ordered Ru3ZnSi0.5Ge1.5 (space group No. 107) / r2SCAN meta-GGA (remark: doubtful: the cell and its end members may not have kept one structure) / Ru3ZnSi2–Ru3ZnGe2 mixing energy (P4/mmm endmembers as reference) 9.143 meV per atom